First-principles data

Within mBJ, ZnAlInSiN₄ (space group I4̄) is found to have a computed energy band gap of 3.09 eV. an Ag₅F₃Br₂(100) slab (space group C2/m) (5.1 Å slab) was studied in hybrid DFT (HSE06), where its computed energy band gap equals 2.39 eV. Within DFT-PBEsol, the (110) surface of MgFe4Rh5 (space group P4/mmm) (4.2 Å film) is found to have a computed energy band gap of 0.00 eV. The (11-20) surface of Ni2CuAl5 (space group R3m) (6.9 Å film) was studied in DFT-PBEsol, where its computed energy band gap equals 0.00 eV. a Sc₂IrCoGa₄(010) slab (space group Amm2) (4.1 Å slab) was studied in HISS, where its computed energy band gap equals 0.00 eV. A 2D sheet of MnS₆F₂ (space group C2/m) (thickness 1 layer) was studied in r²SCAN+D3(BJ) (remark: not the ground state), where its computed energy band gap equals 1.18 eV. The (010) surface of V4Cr3 (space group Cm) (7.2 Å film) was studied in DFT-PBEsol, where its computed energy band gap equals 0.00 eV. Within DFT-PBEsol, YSc2Al2N5 (space group C2/m) is found to have a computed energy band gap of 0.68 eV. Within DFT (LDA), a 2D sheet of HRhS₂ (space group Pmn2₁) (number of layers: 3) is found to have a computed energy band gap of 0.38 eV. The (100) surface of Mg2HgZnSe4 (space group I-42m) (5.9 Å film) was studied in hybrid DFT (HSE06), where its computed energy band gap equals 1.49 eV. Within hybrid DFT (HSE06), La5Tl3 (space group I4/mcm) is found to have a computed energy band gap of 0.00 eV. Within DFT (r2SCAN), InGa₄Al (space group C2/m) is found to have a computed energy band gap of 0.00 eV. Within hybrid DFT (HSE06), a Fe₂Pd₃Au(110) slab (space group P4/mmm) (7.7 Å slab) is found to have a computed energy band gap of 0.00 eV. Within HISS, a MnFeNiGa(110) slab (space group F4̄3m) (4.0 Å slab) is found to have a computed energy band gap of 0.00 eV. VW₈Mo₄ (space group R3̄m) was studied in hybrid DFT (HSE06), where its computed energy band gap equals 0.00 eV. Within hybrid DFT (HSE06), InGa₄P₅ (space group R3m) is found to have a computed energy band gap of 2.01 eV. Within HSEsol+SOC, a Ba₅Mg₄Ga(101) slab (space group P4/mmm) (8.1 Å slab) is found to have a computed energy band gap of 0.00 eV. Within hybrid DFT (HSE06), a Ta₂Mo₅(0001) slab (space group R3̄m) (19.3 Å slab) is found to have a computed energy band gap of 0.00 eV. Within vdW-DF-cx, K₂NaLiPbO₄ (space group Cm) is found to have a computed energy band gap of 1.23 eV. Within DFT (r2SCAN), Mn₂GeO₄ (space group Pbam) (remark: not the ground state) is found to have a computed energy band gap of 0.76 eV. Within DFT (r2SCAN), a PtAuSn₄(101) slab (space group P4/mmm) (15.2 Å slab) is found to have a computed energy band gap of 0.00 eV. RbPt₂Se₂S (space group C2/m) was studied in hybrid DFT (HSE06), where its computed energy band gap equals 1.77 eV. Within DFT (r2SCAN), a Nb₄Pt(100) slab (space group Fmmm) (3.4 Å slab) is found to have a computed energy band gap of 0.00 eV. AgAlSSe (space group Cc) was studied in DD-PBE0, where its computed energy band gap equals 2.65 eV.